Sn2Co2ThY (space group P4/nmm) / r2SCAN meta-GGA / E(lowest collinear) − E(spin spiral) 0.0 meV per magnetic atom / twist rate of the spin spiral 0 ° per nm / deviation from collinearity of the nearest mutually rotated spins in the spin spiral 0.00 °
GdLa4O7 (space group Cm) / r2SCAN meta-GGA / E(lowest collinear) − E(spin spiral) 1.7 meV per magnetic atom / twist rate of the spin spiral 277 ° per nm / modulation period of the spiral spin structure 13 Å / deviation from collinearity of the nearest mutually rotated spins in the spin spiral 72 °
Mn2SiO6 (space group Pnnm) / r²SCAN+U / E(lowest collinear) − E(spin spiral) 1.6 meV per magnetic atom / twist rate of the spin spiral 314 ° per nm / modulation period of the spiral spin structure 11 Å / deviation from collinearity of the nearest mutually rotated spins in the spin spiral 88 °
Al3FeCu4O8 (space group R-3m) / r²SCAN+U / E(lowest collinear) − E(spin spiral) 1.1 meV per magnetic atom / modulation period of the spiral spin structure 18 Å / deviation from collinearity of the nearest mutually rotated spins in the spin spiral 64 ° / twist rate of the spin spiral 200 ° per nm
CoZnO2 (space group P3m1) / r²SCAN+U / E(lowest collinear) − E(spin spiral) 2.2 meV per magnetic atom / modulation period of the spiral spin structure 5 Å / deviation from collinearity of the nearest mutually rotated spins in the spin spiral 75 ° / twist rate of the spin spiral 740 ° per nm
Cu5O4 (space group Cmmm) / r²SCAN+U / E(lowest collinear) − E(spin spiral) 0.7 meV per magnetic atom / twist rate of the spin spiral 392 ° per nm / modulation period of the spiral spin structure 9 Å / deviation from collinearity of the nearest mutually rotated spins in the spin spiral 85 °
IrCd3O6 (space group R-3) / r2SCAN meta-GGA / E(lowest collinear) − E(spin spiral) 0.0 meV per magnetic atom / share of the cost of twisting the spins removed by exchange frustration 15 % / deviation from collinearity of the nearest mutually rotated spins in the spin spiral 0.00 ° / twist rate of the spin spiral 0 ° per nm
OsTiScO6 (space group P321) / r²SCAN+U / E(lowest collinear) − E(spin spiral) 0.0 meV per magnetic atom / share of the cost of twisting the spins removed by exchange frustration 15 % / deviation from collinearity of the nearest mutually rotated spins in the spin spiral 0.00 ° / twist rate of the spin spiral 0 ° per nm